formula, symmetry, case, method, result
NbNiIr2, P4/mmm, 193Ir nuclear gamma resonance (NGR) spectrum, DFT-r2SCAN, Ir isomer shift relative to Ir metal 0.81 mm/s
ScTaRuIr, F-43m, 193Ir nuclear gamma resonance (NGR) spectrum, DFT-r2SCAN, Ir isomer shift relative to Ir metal 1.48 mm/s; QS(Ir) 0.00 mm/s